Calculated properties

| Formula | Symmetry | Method | Result | observed |
|---|---|---|---|---|
| AsBi3Ca6 | P21/c, monoclinic | r2SCAN+rVV10 shifted to the HSE06 gap | refractive index at long wavelengths 3.10; electronic permittivity 9.62; refractive index at 589 nm 3.98; birefringence at long wavelengths 0.082; birefringence at 589 nm 0.291; onset of direct absorption at 1 per μm 1.25 eV | - |
| Ag2SiTe4Zn | I-42m, tetragonal | r2SCAN+rVV10 shifted to the HSE06 gap | refractive index at long wavelengths 3.01; electronic permittivity 9.03; refractive index at 589 nm 3.20; birefringence at long wavelengths 0.088; birefringence at 589 nm 0.620; onset of direct absorption at 1 per μm 1.01 eV | - |
| AgAs5Ba8 | I-4, tetragonal | r2SCAN+rVV10 shifted to the HSE06 gap | refractive index at long wavelengths 3.14; electronic permittivity 9.84; refractive index at 589 nm 3.67; birefringence at long wavelengths 0.208; birefringence at 589 nm 0.373; onset of direct absorption at 1 per μm 1.52 eV | - |
| Tl4Pm3ErS8 | R-3m | r2SCAN+rVV10 shifted to the HSE06 gap | refractive index at long wavelengths 2.59; electronic permittivity 6.69; refractive index at 589 nm 2.77; birefringence at long wavelengths 0.051; birefringence at 589 nm 0.066; onset of direct absorption at 1 per μm 3.02 eV | - |
| CrMgO12P4 | C2/c, monoclinic | r2SCAN+U shifted to the HSE06 gap | refractive index at long wavelengths 1.58; electronic permittivity 2.51; refractive index at 589 nm 1.59; birefringence at long wavelengths 0.033; birefringence at 589 nm 0.035; Abbe number 77 | - |
| MgNa2Te4Zr | P2/m, monoclinic | r2SCAN+rVV10 shifted to the HSE06 gap | refractive index at long wavelengths 3.14; electronic permittivity 9.89; refractive index at 589 nm 3.90; birefringence at long wavelengths 0.722; birefringence at 589 nm 1.303; onset of direct absorption at 1 per μm 0.70 eV | - |
| Ga2Te5 | Cmc21 | r2SCAN+rVV10 shifted to the HSE06 gap | refractive index at long wavelengths 3.68; electronic permittivity 13.5; refractive index at 589 nm 4.53; birefringence at long wavelengths 0.858; birefringence at 589 nm 1.405; onset of direct absorption at 1 per μm 1.35 eV | - |
| AgBaSb | R3m, rhombohedral | r2SCAN+rVV10 shifted to the HSE06 gap | refractive index at long wavelengths 3.45; electronic permittivity 11.9; refractive index at 589 nm 3.84; birefringence at long wavelengths 0.494; birefringence at 589 nm 0.422; onset of direct absorption at 1 per μm 1.04 eV | - |
| O6Sr2TiZr | I4/m, tetragonal | r2SCAN shifted to the HSE06 gap | refractive index at long wavelengths 2.09; electronic permittivity 4.37; refractive index at 589 nm 2.15; birefringence at long wavelengths 0.009; birefringence at 589 nm 0.009; Abbe number 26 | - |
| AgNp3Rb2S8 | P1, triclinic | r2SCAN+rVV10 shifted to the HSE06 gap | refractive index at long wavelengths 2.66; electronic permittivity 7.08; refractive index at 589 nm 2.24; birefringence at long wavelengths 0.719; birefringence at 589 nm 0.057; onset of direct absorption at 1 per μm 0.89 eV | - |
| GeK2NpSe4 | P2/m, monoclinic | r2SCAN+rVV10 shifted to the HSE06 gap | refractive index at long wavelengths 2.65; electronic permittivity 7.01; refractive index at 589 nm 2.97; birefringence at long wavelengths 0.419; birefringence at 589 nm 0.826; onset of direct absorption at 1 per μm 1.46 eV | - |
| Ba3Bi3In | P63/m, hexagonal | r2SCAN shifted to the HSE06 gap with spin–orbit coupling | refractive index at long wavelengths 3.21; electronic permittivity 10.3; refractive index at 589 nm 3.35; birefringence at long wavelengths 0.641; birefringence at 589 nm 0.615; onset of direct absorption at 1 per μm 1.12 eV | - |
| B12SnSr | Fm-3m, cubic | r2SCAN shifted to the HSE06 gap | refractive index at long wavelengths 3.11; electronic permittivity 9.65; refractive index at 589 nm 3.44; onset of direct absorption at 1 per μm 2.60 eV; calculated onset above band gap 1.70 eV; onset of direct absorption at 10 per μm 3.23 eV | - |
| HfMgO6Y2 | P21/c, monoclinic | r2SCAN shifted to the HSE06 gap | refractive index at long wavelengths 1.95; electronic permittivity 3.81; refractive index at 589 nm 1.98; birefringence at long wavelengths 0.046; birefringence at 589 nm 0.049; Abbe number 49 | - |
| Cs2UBr6Cl | R-3 | r2SCAN+U shifted to the HSE06 gap | refractive index at long wavelengths 1.95; electronic permittivity 3.80; refractive index at 589 nm 1.09; birefringence at long wavelengths 0.066; birefringence at 589 nm 0.457; onset of direct absorption at 1 per μm 1.78 eV | - |
| C16H13N3O4 | P-1, triclinic | r2SCAN+rVV10 shifted to the HSE06 gap | refractive index at long wavelengths 1.82; electronic permittivity 3.30; refractive index at 589 nm 1.88; birefringence at long wavelengths 0.325; birefringence at 589 nm 0.399; onset of direct absorption at 1 per μm 2.69 eV | - |
| Br6KRbSn2 | R3, rhombohedral | r2SCAN+rVV10 shifted to the HSE06 gap | refractive index at long wavelengths 2.07; electronic permittivity 4.29; refractive index at 589 nm 2.24; birefringence at long wavelengths 0.074; birefringence at 589 nm 0.102; Abbe number 6.6 | - |
| C6H14O9 | C2/c, monoclinic | r2SCAN+rVV10 shifted to the HSE06 gap | refractive index at long wavelengths 1.58; electronic permittivity 2.51; refractive index at 589 nm 1.59; birefringence at long wavelengths 0.050; birefringence at 589 nm 0.053; Abbe number 76 | - |
| CsNaTlAs | Imm2 | r2SCAN+rVV10 shifted to the HSE06 gap | refractive index at long wavelengths 3.19; electronic permittivity 10.2; refractive index at 589 nm 2.91; birefringence at long wavelengths 1.111; birefringence at 589 nm 1.020; onset of direct absorption at 1 per μm 0.61 eV | - |
| Cl6MnPuRb | P-31c, trigonal | r2SCAN+U+rVV10 shifted to the HSE06 gap | refractive index at long wavelengths 1.62; electronic permittivity 2.63; refractive index at 589 nm 1.64; birefringence at long wavelengths 0.029; birefringence at 589 nm 0.032; Abbe number 52 | - |
| Ag3Br2Cl | P3m1 | r2SCAN+rVV10 shifted to the HSE06 gap | refractive index at long wavelengths 1.95; electronic permittivity 3.79; refractive index at 589 nm 2.05; birefringence at long wavelengths 0.003; birefringence at 589 nm 0.001; onset of direct absorption at 1 per μm 2.44 eV | - |
| Ag2Cu2O3 | I41/amd, tetragonal | r2SCAN shifted to the HSE06 gap | refractive index at long wavelengths 2.56; electronic permittivity 6.56; refractive index at 589 nm 2.88; birefringence at long wavelengths 0.067; birefringence at 589 nm 0.050; onset of direct absorption at 1 per μm 2.45 eV | - |
| C6H6N4O3Pb | P21/c | r2SCAN+rVV10 shifted to the HSE06 gap | refractive index at long wavelengths 1.94; electronic permittivity 3.77; refractive index at 589 nm 2.01; birefringence at long wavelengths 0.260; birefringence at 589 nm 0.295; Abbe number 19 | - |
| Ba2CaTe3 | Fddd, orthorhombic | r2SCAN+rVV10 shifted to the HSE06 gap | refractive index at long wavelengths 2.38; electronic permittivity 5.65; refractive index at 589 nm 2.59; birefringence at long wavelengths 0.005; birefringence at 589 nm 0.013; onset of direct absorption at 1 per μm 2.73 eV | - |
| As2CaK2Mg | P-4m2, tetragonal | r2SCAN+rVV10 shifted to the HSE06 gap | refractive index at long wavelengths 2.47; electronic permittivity 6.08; refractive index at 589 nm 2.86; birefringence at long wavelengths 0.045; birefringence at 589 nm 0.134; onset of direct absorption at 1 per μm 2.08 eV | - |
| Rb2PoBr6 | I4/m | r2SCAN shifted to the HSE06 gap with spin–orbit coupling | refractive index at long wavelengths 2.17; electronic permittivity 4.70; refractive index at 589 nm 2.46; birefringence at long wavelengths 0.018; birefringence at 589 nm 0.049; onset of direct absorption at 1 per μm 2.61 eV | - |
| AlBi2Cs2Li | Ibam, orthorhombic | r2SCAN+rVV10 shifted to the HSE06 gap | refractive index at long wavelengths 2.97; electronic permittivity 8.82; refractive index at 589 nm 3.68; birefringence at long wavelengths 0.280; birefringence at 589 nm 0.326; onset of direct absorption at 1 per μm 1.47 eV | - |
| C12H18N4O6 | P21/c, monoclinic | r2SCAN+rVV10 shifted to the HSE06 gap | refractive index at long wavelengths 1.77; electronic permittivity 3.12; refractive index at 589 nm 1.87; birefringence at long wavelengths 0.365; birefringence at 589 nm 0.516; Abbe number 8.1 | - |
| cubic spinel CoFe2O4 | - | r2SCAN+U shifted to the HSE06 gap | refractive index at long wavelengths 2.23; electronic permittivity 4.96; refractive index at 589 nm 2.36; onset of direct absorption at 1 per μm 2.80 eV; calculated onset above band gap 1.10 eV; onset of direct absorption at 10 per μm 3.26 eV | refractive index 2.48 (at 589 nm) |
| C14H9F3N3 | P-1 | r2SCAN+rVV10 shifted to the HSE06 gap | refractive index at long wavelengths 1.81; electronic permittivity 3.27; refractive index at 589 nm 1.88; birefringence at long wavelengths 0.386; birefringence at 589 nm 0.478; onset of direct absorption at 1 per μm 1.64 eV | - |
| Rb2PbCoF6 | C2/m | r2SCAN+U shifted to the HSE06 gap | refractive index at long wavelengths 1.59; electronic permittivity 2.54; refractive index at 589 nm 1.61; birefringence at long wavelengths 0.003; birefringence at 589 nm 0.003; Abbe number 45 | - |
| Cl6H8N2Pd | P21/c, monoclinic | r2SCAN+rVV10 shifted to the HSE06 gap | refractive index at long wavelengths 2.08; electronic permittivity 4.33; refractive index at 589 nm 2.29; birefringence at long wavelengths 0.019; birefringence at 589 nm 0.031; onset of direct absorption at 1 per μm 2.67 eV | - |